First-principles data

crystal; symmetry; case; theory; remark; result
Ti5Ge; Cmmm; (010)-oriented surface, 6.4 Å thick; r2SCAN; -; "average distance from each atom to its closest neighbor 2.748 Å; slab thickness d between the centres of the outermost atoms 3.934 Å; separation of the closest pair of atoms 2.746 Å"
Sc3GeTe2; C2/c; (010) surface, 6.0 Å film; r2SCAN+SOC; doubtful: it includes the strain energy of another functional's geometry; surface energy 1.40 J m⁻²
Sr3Pd; Cmcm; Ca substituting for Sr (14-fold site), 1 in 18; r2SCAN+SOC; -; DOS within ~0.4 eV of EF 0.695 states/eV per atom
ordered K2.5Li0.5Sb; R-3m; Cd_Li, substituted fraction x = 1/4; BLYP; doubtful; "net spin magnetisation per cell 0.248 Bohr magnetons; maximum spin magnetic moment on a single atom 0.013 Bohr magnetons"